Simulation summary

Ti$_4$Ru$_5$Ga(110) surface in P4/mmm, tetragonal, 8.6 Å thick
functional: DFT-HSE06
near-Fermi-level density of states (DOS, window half-width ≈ 0.2 eV): 0.462 states/eV per atom

MgZrPd2, (110) film, about 9 Å thick
functional: DFT-PBEsol
remark: doubtful
near-Fermi-level density of states (DOS, window half-width ≈ 0.2 eV): 0.696 states/eV per atom

CoPt2Ni in R-3m, (11-20) surface, 6.7 Å film
functional: DFT-r2SCAN
near-Fermi-level density of states (DOS, window half-width ≈ 0.2 eV): 0.798 states/eV per atom
degree of spin polarisation around E$_F$: -51.79 %
largest single-site spin moment (m$_{max}$): 2.206 μ_B

ZnNbF$_6$(11$\bar{2}$0) surface in P312, trigonal, 10.0 Å thick
functional: DFT-r2SCAN
near-Fermi-level density of states (DOS, window half-width ≈ 0.2 eV): 0.977 states/eV per atom

W$_2$B (ditungsten boride) in I4/mcm, tetragonal, (101) surface plane, 9.0 Å thick
functional: DFT-PBEsol
near-Fermi-level density of states (DOS, window half-width ≈ 0.2 eV): 0.602 states/eV per atom

TaW$_2$Mo in P4mm, tetragonal
functional: DFT-r2SCAN
near-Fermi-level density of states (DOS, window half-width ≈ 0.2 eV): 0.387 states/eV per atom
⟨v$_F$⟩: 7.680 10⁵ m/s

Ti$_8$In(001) surface in I4/mmm, tetragonal, 5.9 Å thick
functional: SG4
near-Fermi-level density of states (DOS, window half-width ≈ 0.2 eV): 1.301 states/eV per atom

In$_2$Te in Cmcm, orthorhombic
functional: DFT-HSE06
near-Fermi-level density of states (DOS, window half-width ≈ 0.2 eV): 0.303 states/eV per atom

YbAu2 in I4/mmm, (110) surface, 12.9 Å film
functional: DFT-r2SCAN
remark: doubtful
near-Fermi-level density of states (DOS, window half-width ≈ 0.2 eV): 3.737 states/eV per atom

MgNi$_2$Cu$_3$(0001) surface in R$\bar{3}$m, rhombohedral, 6.3 Å thick
functional: DFT (LDA)
remark: doubtful
near-Fermi-level density of states (DOS, window half-width ≈ 0.2 eV): 0.603 states/eV per atom

La$_3$Bi$_2$Te(11$\bar{2}$0) surface in P$\bar{3}$m1, trigonal, 6.9 Å thick
functional: DFT (LDA)
near-Fermi-level density of states (DOS, window half-width ≈ 0.2 eV): 0.592 states/eV per atom

TaW$_5$ in C2/m, monoclinic
functional: optPBE-vdW
near-Fermi-level density of states (DOS, window half-width ≈ 0.2 eV): 0.389 states/eV per atom

Fe$_2$Al(110) surface in I4$_1$/amd, tetragonal, 3.8 Å thick
functional: DFT-r2SCAN
near-Fermi-level density of states (DOS, window half-width ≈ 0.2 eV): 0.709 states/eV per atom
largest single-site spin moment (m$_{max}$): 2.985 μ_B

CaZn$_2$Sn$_2$(100) surface in I4/mmm, tetragonal, 9.0 Å thick
functional: OFR2
near-Fermi-level density of states (DOS, window half-width ≈ 0.2 eV): 0.398 states/eV per atom

Pd$_2$Ni in Immm, orthorhombic
functional: WC
near-Fermi-level density of states (DOS, window half-width ≈ 0.2 eV): 1.605 states/eV per atom
⟨v$_F$⟩: 2.536 10⁵ m/s
degree of spin polarisation around E$_F$: -76.99 %
largest single-site spin moment (m$_{max}$): 0.902 μ_B

Hf$_3$O(11$\bar{2}$0) surface in P6$_3$22, hexagonal, 11.0 Å thick
functional: HISS
near-Fermi-level density of states (DOS, window half-width ≈ 0.2 eV): 0.483 states/eV per atom

Sc2Pt5Zn in Pbam, (100) surface, 13.9 Å film
functional: OFR2
near-Fermi-level density of states (DOS, window half-width ≈ 0.2 eV): 0.305 states/eV per atom

Hf$_2$Nb$_2$Zn(110) surface in I4/mmm, tetragonal, 4.7 Å thick
functional: HSEsol
near-Fermi-level density of states (DOS, window half-width ≈ 0.2 eV): 0.691 states/eV per atom

Zr$_4$ZnIn in C2/m, monoclinic
functional: BEEF-vdW
near-Fermi-level density of states (DOS, window half-width ≈ 0.2 eV): 0.908 states/eV per atom

Ag$_2$PO$_4$(001) surface in Fddd, orthorhombic, 8.9 Å thick
functional: DFT-PBEsol
near-Fermi-level density of states (DOS, window half-width ≈ 0.2 eV): 0.439 states/eV per atom

TiNi$_2$Ga(110) surface in P4/mmm, tetragonal, 8.5 Å thick
functional: HSE12+SOC
near-Fermi-level density of states (DOS, window half-width ≈ 0.2 eV): 0.379 states/eV per atom

CrCuAl in P4/nmm
functional: r²SCAN+rVV10
near-Fermi-level density of states (DOS, window half-width ≈ 0.2 eV): 0.348 states/eV per atom

ZrAgAl(10$\bar{1}$0) surface in P$\bar{6}$2m, hexagonal, 5.9 Å thick
functional: DFT-HSE06
near-Fermi-level density of states (DOS, window half-width ≈ 0.2 eV): 0.919 states/eV per atom

Fe$_5$Si(10$\bar{1}$0) surface in P$\bar{3}$m1, trigonal, 6.8 Å thick
functional: DFT-HSE06
near-Fermi-level density of states (DOS, window half-width ≈ 0.2 eV): 0.317 states/eV per atom
degree of spin polarisation around E$_F$: -13.86 %
largest single-site spin moment (m$_{max}$): 3.058 μ_B

D022 VPt$_3$(100) surface, 3.8 Å thick
functional: vdW-DF-cx
near-Fermi-level density of states (DOS, window half-width ≈ 0.2 eV): 1.159 states/eV per atom
degree of spin polarisation around E$_F$: 27.54 %
largest single-site spin moment (m$_{max}$): 0.730 μ_B

TiW$_2$(001) surface in I4/mmm, tetragonal, 4.7 Å thick
functional: DFT-r2SCAN
near-Fermi-level density of states (DOS, window half-width ≈ 0.2 eV): 0.931 states/eV per atom

ScHfIrPd(110) surface in F$\bar{4}$3m, cubic, 9.2 Å thick
functional: DFT-r2SCAN
remark: doubtful
near-Fermi-level density of states (DOS, window half-width ≈ 0.2 eV): 0.559 states/eV per atom

Mg$_6$MnGa$_2$, film with its surfaces parallel to the (10$\bar{1}$0) planes, ca. 14 Å thick, in the ordered crystal's own setting
functional: HSE12s
remark: not the ground state
near-Fermi-level density of states (DOS, window half-width ≈ 0.2 eV): 0.408 states/eV per atom
degree of spin polarisation around E$_F$: 1.38 %
largest single-site spin moment (m$_{max}$): 4.538 μ_B

Sc$_4$CP$_2$(010) surface in Pbam, orthorhombic, 15.5 Å thick
functional: vdW-DF3-opt2
near-Fermi-level density of states (DOS, window half-width ≈ 0.2 eV): 0.880 states/eV per atom

YPtP(11$\bar{2}$0) surface in P$\bar{6}$m2, hexagonal, 6.1 Å thick
functional: v2-sregTM
near-Fermi-level density of states (DOS, window half-width ≈ 0.2 eV): 0.379 states/eV per atom

UFeSi(010) surface in Pnma, orthorhombic, 7.7 Å thick
functional: DFT-HSE06
near-Fermi-level density of states (DOS, window half-width ≈ 0.2 eV): 0.628 states/eV per atom

HfTaAu in P4/nmm, tetragonal
functional: DFT-HSE06
near-Fermi-level density of states (DOS, window half-width ≈ 0.2 eV): 0.608 states/eV per atom